{"formula": "Si(100)-2×1:H, with a single H on every dimer atom", "case": "reaction Si-H* + SiCl4 → Si-Cl* + SiHCl3, 1.18 nm² supercell", "xc": "optB88-vdW//r2SCAN+rVV10", "remark": "not checked against measurements", "ΔE, separated reactants → adsorbed products [eV]": -0.53, "E(separated products) − E(separated reactants) [eV]": -0.15, "by-product desorption energy [eV]": 0.39}
{"formula": "reaction Ru(hfac)2* + O* → Ru(CF3C(O)CC(CF3)O)(hfac)* + OH* on Ru(0001)", "case": "hfac: hexafluoroacetylacetonate", "xc": "r2SCAN+rVV10//rev-vdW-DF2", "remark": "this method puts whole depositions too far uphill", "reaction energy relative to isolated adsorbed species, without coadsorbate interactions [eV]": 1.08}
{"formula": "CH3C(O)O* + O* → CH2C(O)O* + OH* step on the (111) surface of Cu", "xc": "RPBE//rev-vdW-DF2", "remark": "not checked against measurements", "reaction energy relative to isolated adsorbed species, without coadsorbate interactions [eV]": 1.10}
{"formula": "TiN(111) with a full monolayer of O at the next-layer N lattice sites and 1/3 ML H bonded to O", "case": "reaction O-H* + HfI4 → O-HfI3* + HI, 0.93 nm² supercell", "xc": "r2SCAN+rVV10", "remark": "not checked against measurements", "ΔE, separated reactants → adsorbed products [eV]": -1.05, "E(separated products) − E(separated reactants) [eV]": -0.70, "by-product desorption energy [eV]": 0.35}
{"formula": "dissociation step *CHC → *CH + *C on the (321) facet of Mo", "xc": "rev-vdW-DF2", "remark": "not checked against measurements", "reaction energy relative to isolated adsorbed species, without coadsorbate interactions [eV]": 0.28}
{"formula": "non-crystalline SiO2 with 4.1 surface OH groups per square nanometer", "case": "reaction O-H* + MoOCl4 → O-MoOCl3* + HCl at a full inhibitor layer of bis(dimethylamino)dimethylsilane (bound by SiMe2(NMe2)2 + H* → SiC4H12N* + C2H7N; 2.1 per nm²), 1.45 nm² supercell", "xc": "HSE06-D3(BJ)//r2SCAN+rVV10", "remark": "not checked against measurements; one patch of a glass that a learned potential made; the slab has a lower form", "E(separated products) − E(separated reactants) [eV]": 0.23}
{"formula": "H loss from SiH2F2* to give SiHF2* and H* on Si-terminated C49-TiSi2(021) (a axis shortest, b axis longest)", "xc": "optB88-vdW//rev-vdW-DF2", "remark": "not checked against measurements", "reaction energy relative to isolated adsorbed species, without coadsorbate interactions [eV]": -0.85}
{"formula": "reaction Sc(Me-amd)2* → Sc(Me-amd)* + Me-amd* on Al/Sc-terminated Al3Sc(111)", "case": "Me-amd: N,N'-dimethylacetamidinate", "xc": "r2SCAN+rVV10//rev-vdW-DF2", "remark": "this method puts whole depositions too far uphill", "reaction energy relative to isolated adsorbed species, without coadsorbate interactions [eV]": 0.53}
{"formula": "the reaction RhCl(CO)2* + B* → Rh(CO)2* + BCl* on Rh(211)", "xc": "rev-vdW-DF2", "remark": "this method puts whole depositions too far uphill", "reaction energy relative to isolated adsorbed species, without coadsorbate interactions [eV]": 0.04}
{"formula": "amorphous HfO2 with 6.7 OH per nm²", "case": "reaction Hf(NMe2)4 → HfC8H24N4(H)* (in which the surface's O-H bond parts, with what it took from the surface in brackets; Hf(NMe2)4 = tetrakis(dimethylamido)hafnium) at a full inhibitor layer of hexamethyldisilazane (bound by SiMe3(NHSiMe3) + H* → SiC3H9* + SiC3H11N; 2.5 per nm²), less one molecule per cell,, 1.19 nm² cell", "xc": "HSE06-D3(BJ)//r2SCAN+rVV10", "remark": "not checked against measurements; a product has no bond to the surface, and might desorb; one patch of a glass that a learned potential made", "ΔE, separated reactants → adsorbed products [eV]": -1.16}
{"formula": "α-Al2O3(0001), hydroxylated, 15.3 bridging OH groups/nm²", "case": "reaction O-H* + Si2Cl6 → O-Si(SiCl3)Cl2* + HCl (first ligand exchange; SiCl3 = trichlorosilyl), 1.37 nm² surface cell", "xc": "RPBE//r2SCAN+rVV10", "remark": "not checked against measurements", "reaction energy ΔE, separated reactants → separated products, at the most favorable site found [eV]": 0.68}
{"formula": "amorphous Si3N4 with 4.3 NH2 and 4.3 NH per nm²", "case": "reaction N-H* + Ru(tmm)(CO)3 → N-Ru(CO)3(tmm·H)* (Ru(tmm)(CO)3 = tricarbonyl(trimethylenemethane)ruthenium) at a full inhibitor layer of butanal (bound by butanal → C4H8O*; 0.9 per nm²), 1.16 nm² cell", "xc": "rev-vdW-DF2//r2SCAN+rVV10", "remark": "not checked against measurements; its edge-sharing tetrahedra may be unusually reactive; one patch of a glass that a learned potential made; the slab has a lower form", "ΔE, separated reactants → adsorbed products [eV]": -0.17}
{"formula": "detachment of the CCHCHCHCH ring from Ir(cyclo[CCHCHCHCH])(CO)2* on Ir(111), with the ring and Ir(CO)2 both remaining adsorbed", "xc": "optB88-vdW//rev-vdW-DF2", "remark": "this method puts whole depositions too far uphill", "reaction energy relative to isolated adsorbed species, without coadsorbate interactions [eV]": 0.72}
{"formula": "splitting of chemisorbed CCN into adsorbed C2 and a nitrogen adatom on Al-terminated θ-CuAl2(001)", "xc": "rev-vdW-DF2", "remark": "not checked against measurements", "reaction energy relative to isolated adsorbed species, without coadsorbate interactions [eV]": -0.15}